DFT results

When Ag3 Pt1 (I4/mmm) is calculated with PET-MAD-S 1.6 (machine-learned potential), the E_f is 0.00 eV per atom.
When Cu2 S2 Sr1 (I4/mmm) is calculated with DFT-r2SCAN, the E_f is -1.07 eV per atom.
When BaSr2CdTe4 (Cmmm) is calculated with DFT-r2SCAN, the E_f is -1.60 eV per atom.
We ran DFT-PBEsol on O8 Rb2 Se2 Sr1 (R-3m) and found that its E_f is -1.61 eV per atom.
When AlH3 (Immm) is calculated with HSE06+D3(BJ) (remark: doubtful: it includes the strain energy of another functional's geometry), the E_f is 0.00 eV per atom. As measured, AlH3 (R-3c) has a formation enthalpy of -12 kJ/mol (298 K, calorimetry).
When Ru1 Ti4 (I4/m) is calculated with AM05 (remark: doubtful: it includes the strain energy of another functional's geometry), the E_f is -0.30 eV per atom.
When I1 Lu1 O1 (P4/nmm) is calculated with PBEsol+D3, the E_f is -3.10 eV per atom.
We ran DFT (LDA) on Mo1 P3 Ta1 W1 (Cm) (remark: doubtful: it includes the strain energy of another functional's geometry) and found that its E_f is -0.75 eV per atom.
When BaCaZn (P4/mmm) is calculated with PET-MAD-S 1.6 (machine-learned potential), the E_f is -0.13 eV per atom.
We ran OFR2 on Sc4GaN5 (Immm) and found that its E_f is -1.75 eV per atom.
We ran r²SCAN+rVV10 on Zr2SiN (R-3m) (remark: doubtful: it includes the strain energy of another functional's geometry) and found that its E_f is -1.22 eV per atom.
When C1 Sc1 Zr3 (Pm-3m) is calculated with DFT (LDA), the E_f is -0.31 eV per atom.
When Ca1 Ge1 O8 Sr5 (Immm) is calculated with DFT-PBEsol, the E_f is -2.62 eV per atom.
When Sc1 Y2 Zn3 (P4/mmm) is calculated with BEEF-vdW, the E_f is -0.37 eV per atom.
We ran DFT-HSE06 on Ag1 Al1 Ta1 (I4mm) and found that its E_f is -0.06 eV per atom.
We ran DFT-r2SCAN on Ni2 Pd1 Sc9 (Immm) and found that its E_f is -0.30 eV per atom.
We ran TPSS on Ge2 S3 Te1 (P3m1) (remark: doubtful: it includes the strain energy of another functional's geometry) and found that its E_f is -0.13 eV per atom.
We ran DFT (LDA) on Al2 Se3 (R-3c) (remark: doubtful: it includes the strain energy of another functional's geometry) and found that its E_f is -0.83 eV per atom. Measurements on Al2 Se3 (phase not stated) find a formation enthalpy of -135 kcal/mol, or -1.17 eV/atom (298 K).
When MgYAu2Cd2 (P-3m1) is calculated with mBEEF, the E_f is -0.60 eV per atom.
We ran DFT-r2SCAN on Ba1 K1 Na1 Sn1 (F-43m) and found that its E_f is -0.40 eV per atom.
When Al1 Br1 Hg1 S1 (Cm) is calculated with DFT-PBEsol, the E_f is -0.78 eV per atom.
When Ga4 Sr1 Y1 (F-43m) is calculated with SevenNet-l3i5 (machine-learned potential), the E_f is -0.47 eV per atom.
When B2 VRu (Pm-3m) is calculated with DFT-r2SCAN, the E_f is -0.27 eV per atom.
We ran optB86b-vdW on CaAgSi3 (I4mm) and found that its E_f is -0.17 eV per atom.